At the r2SCAN+U level, MnFeP4O12 (manganese iron cyclotetraphosphate) (C2/c, no. 15) shows an electron occupation of the 3d subshell per manganese atom of 5.1, a Mn 3d-band center vs. VBM (occupied states) of -2.32 eV, an electron occupation of the 3d subshell per iron atom of 6.2, a Fe 3d-band center vs. VBM (occupied states) of -3.07 eV, an electron occupation of the 3p subshell per phosphorus atom of 1.0 and a P 3p-band center vs. VBM (occupied states) of -7.22 eV.
According to r2SCAN+rVV10, C4H4O4 (P21/c) has an electron occupation of the 2p subshell per carbon atom of 2.4, a C 2p-band center vs. VBM (occupied states) of -4.77 eV, an electron occupation of the 1s subshell per hydrogen atom of 0.5, a H 1s-band center vs. VBM (occupied states) of -6.03 eV, an electron occupation of the 2p subshell per oxygen atom of 4.7 and an O 2p-band center vs. VBM (occupied states) of -3.30 eV.
According to r2SCAN+rVV10, In2SnI8 (C2/m, no. 12) has an electron occupation of the 5s subshell per indium atom of 1.1, an In 5s-band center vs. VBM (occupied states) of -6.23 eV, an electron occupation of the 5p subshell per indium atom of 1.6, an electron occupation of the 5s subshell per tin atom of 2.0, a Sn 5s-band center vs. VBM (occupied states) of -5.32 eV and an electron occupation of the 5p subshell per tin atom of 1.7.
At the r2SCAN level, SmMgIn (P-62m) shows an electron occupation of the 5d subshell per samarium atom of 2.2, an occupied Sm 5d band centre relative to EF of -1.73 eV, an electron occupation of the 5s subshell per indium atom of 1.3, an occupied In 5s band centre relative to EF of -5.87 eV, an electron occupation of the 5p subshell per indium atom of 3.1 and an occupied In 5p band centre relative to EF of -1.82 eV.
According to r2SCAN, Au3ZnGa2 (Pmmn) has an electron occupation of the 4p subshell per gallium atom of 2.4 and an occupied Ga 4p band centre relative to EF of -4.30 eV.
At the r2SCAN level, ErWO4Cl (C2/m, no. 12) shows an electron occupation of the 3p subshell per chlorine atom of 5.5 and a Cl 3p-band center vs. VBM (occupied states) of -1.08 eV.
According to r2SCAN, Gd3BiO7 (Cmcm, no. 63) has an electron occupation of the 5d subshell per gadolinium atom of 1.1, a Gd 5d-band center vs. VBM (occupied states) of -2.48 eV, an electron occupation of the 4f subshell per gadolinium atom of 7.1, a Gd 4f-band center vs. VBM (occupied states) of -2.46 eV, an electron occupation of the 6s subshell per bismuth atom of 1.0 and a Bi 6s-band center vs. VBM (occupied states) of -9.07 eV.
At the r2SCAN level, Ca2IrCu3Sn4 (P-4m2, no. 115) shows an electron occupation of the 5d subshell per iridium atom of 8.3, an occupied Ir 5d band centre relative to EF of -2.56 eV, an electron occupation of the 3d subshell per copper atom of 9.8, an occupied Cu 3d band centre relative to EF of -3.41 eV, an electron occupation of the 5s subshell per tin atom of 1.5 and an occupied Sn 5s band centre relative to EF of -7.73 eV.
At the r2SCAN level, Ba2Ca3Si7 (P-62m, no. 189) shows an electron occupation of the 5p subshell per barium atom of 6.0, an occupied Ba 5p band centre relative to EF of -13.60 eV, an electron occupation of the 3p subshell per silicon atom of 3.4 and an occupied Si 3p band centre relative to EF of -3.06 eV.
According to r2SCAN, LaRu2Si2N (I4/mmm) has an electron occupation of the 3p subshell per silicon atom of 2.3, an occupied Si 3p band centre relative to EF of -4.00 eV, an electron occupation of the 2p subshell per nitrogen atom of 4.4 and an occupied N 2p band centre relative to EF of -4.83 eV.
According to r2SCAN, Y2Ni4ZnP3 (P-4m2, no. 115) has an electron occupation of the 4d subshell per yttrium atom of 2.4, an occupied Y 4d band centre relative to EF of -3.15 eV, an electron occupation of the 3d subshell per nickel atom of 8.9, an occupied Ni 3d band centre relative to EF of -2.29 eV, an electron occupation of the 3d subshell per zinc atom of 9.9 and an occupied Zn 3d band centre relative to EF of -7.72 eV.
At the r2SCAN level, Rb3TlOs2O8 (P-3m1) shows an electron occupation of the 5d subshell per osmium atom of 5.2, an Os 5d-band center vs. VBM (occupied states) of -5.99 eV, an electron occupation of the 2p subshell per oxygen atom of 4.9 and an O 2p-band center vs. VBM (occupied states) of -4.57 eV.
According to r2SCAN, Na2BSO4F3 (P-1, no. 2) has an electron occupation of the 2p subshell per boron atom of 0.9, a B 2p-band center vs. VBM (occupied states) of -6.34 eV, an electron occupation of the 3p subshell per sulfur atom of 1.3, a S 3p-band center vs. VBM (occupied states) of -5.89 eV, an electron occupation of the 2p subshell per oxygen atom of 4.9 and an O 2p-band center vs. VBM (occupied states) of -2.65 eV.
At the r2SCAN level, Ba2Mo2N5 (C2/m) shows an electron occupation of the 5p subshell per barium atom of 5.9, an occupied Ba 5p band centre relative to EF of -13.82 eV, an electron occupation of the 4d subshell per molybdenum atom of 3.9, an occupied Mo 4d band centre relative to EF of -5.09 eV, an electron occupation of the 2p subshell per nitrogen atom of 4.1 and an occupied N 2p band centre relative to EF of -4.08 eV.
According to r2SCAN, Y2NbRu2 (Immm, no. 71) has an electron occupation of the 4d subshell per yttrium atom of 1.9, an occupied Y 4d band centre relative to EF of -1.96 eV, an electron occupation of the 4d subshell per niobium atom of 4.1, an occupied Nb 4d band centre relative to EF of -2.32 eV, an electron occupation of the 4d subshell per ruthenium atom of 7.4 and an occupied Ru 4d band centre relative to EF of -2.37 eV.
According to r2SCAN+rVV10, La3InSe6 (Cmc21, no. 36) has an electron occupation of the 5d subshell per lanthanum atom of 1.7, an electron occupation of the 4f subshell per lanthanum atom of 0.2, a La 4f-band center vs. VBM (occupied states) of -1.04 eV, an electron occupation of the 5s subshell per indium atom of 1.0, an In 5s-band center vs. VBM (occupied states) of -5.84 eV and an electron occupation of the 5p subshell per indium atom of 1.6.